r2SCAN+rVV10 run on rhombohedral Pt3S2 (space group R-3m) finished: net spin moment = 0.00 μB/atom
DFT (r2SCAN) run on orthorhombic Ti3ZnO (space group Cmcm) finished: net spin moment = 0.00 μB/atom
r2SCANh run on PtTiO4 (space group Cmmm) finished: net spin moment = 0.00 μB/atom
DFT (r2SCAN) run on tetragonal Cd2Ga4SiP4S4 (space group P-4) finished: net spin moment = 0.00 μB/atom
DFT (r2SCAN) run on monoclinic Ti7O8N3 (space group C2/m) finished: net spin moment = 0.00 μB/atom
optB86b-vdW run on SnF4 (space group I4/mmm) finished: net spin moment = 0.00 μB/atom
hybrid DFT (HSE06) run on tetragonal CsTl4Al5HfGe4O20 (space group P-4) finished: net spin moment = 0.00 μB/atom
DFT (r2SCAN) run on rhombohedral RhH3 (space group R-3c) finished: net spin moment = 0.00 μB/atom
r2SCAN+rVV10 run on Ga2Se5 (space group Pnn2) finished: net spin moment = 0.00 μB/atom
DFT (PBEsol) run on cubic Zr2CN (space group Fd-3m) finished: net spin moment = 0.00 μB/atom
DFT (r2SCAN) run on BiNiO3 (space group Pnma) finished: net spin moment = 0.00 μB/atom
DFT (r2SCAN) run on orthorhombic LiCd2 (space group Immm) finished: net spin moment = 0.00 μB/atom
r2SCAN+U run on triclinic CrTi2V2O8 (space group P1) (remark: the magnetic order is undecided) finished: net spin moment = 0.15 μB/atom
DFT (r2SCAN) run on orthorhombic Re2IrB6 (space group Cmcm) finished: net spin moment = 0.00 μB/atom
DFT (r2SCAN) run on rhombohedral Mo7N6 (space group R-3m) finished: net spin moment = 0.00 μB/atom
r2SCAN+U run on orthorhombic FeVF4 (space group Cmmm) finished: net spin moment = 0.17 μB/atom